Calculated properties

Sn2Pd in I4/mcm by DFT (r2SCAN) → shear modulus 30 GPa, Young's modulus 81 GPa
Ga3Gd in Pm-3m by DFT (r2SCAN) → shear modulus 45 GPa, Young's modulus 111 GPa
Au2Ag2LuLa in Imm2 by DFT (r2SCAN) → shear modulus 13 GPa, Young's modulus 38 GPa
cobalt digermanide in Cmce by DFT (r2SCAN) → shear modulus 78 GPa, Young's modulus 199 GPa